- Cs2NaInBr3Cl3 in Fmm2: r²SCAN (remark: doubtful: the cell and its end members may not have kept one structure) Cs$_2$NaInCl$_6$–Cs$_2$NaInBr$_6$ mixing energy (Fm$\bar{3}$m endmembers as reference) 5.234 meV atom⁻¹